{"formula": "bond-breaking step (CH3)3CNH2* → CH3C(CH2)(CH3)NH2* + hydrogen adatom on ruthenium (0001) with a preadsorbed CO density of 7.9 nm⁻²", "case": "1.02 nm² of surface per periodic cell", "xc": "harmonic transition-state theory on r2SCAN+rVV10//rev-vdW-DF2", "remark": "the same calculation in rev-vdW-DF2 missed its lab check on clean surfaces' barriers; any barrier to entering the layer is left out; may be too fast, as any rise to the separated fragments isn't counted", "log10 of the probability of reaction per impinging gas molecule at 300 °C, provided the layer does not block it": 0.0}